Task: estimate the PBEsol result for the band of the C-H stretch of CH2 bonded to C and N (the higher in wavenumber of 2 such; one mode per cell) at the reacting site after the step O-H* + Hf(NEtMe)4 → O-Hf(NEtMe)3* + HNEtMe on Si(100)-(2×1):H,OH (one of each per dimer, OH at the same end of every dimer in a row) (1.2 nm² cell) (remark: the product may have lower forms).
Answer: harmonic wavenumber 2956 cm-1

Task: estimate the r2SCAN+rVV10 result for a gain peak (mostly the antisymmetric Si-O stretch of O bonded to two Si) in the infrared difference spectrum (after less before, reacting groups only, field normal to the surface, 20 cm-1 line width) of the step O-H* + SiMe3(OEt) → O-SiMe3* + EtOH on a-SiO2 terminated by OH at an areal density of 4.1 nm⁻² (1.5 nm² cell) (remark: such values missed their lab check in r2SCAN+rVV10; one small patch, and a learned potential made the glass; the product may have lower forms).
Answer: harmonic wavenumber 1064 cm-1